Calculated properties

Crystal	Symmetry	System	Functional	DOS near E_F (about ±0.2 eV) [states/eV per atom]
AuNiTaTi	P4mm	(110) slab, 9.0 Å slab	TASK	0.724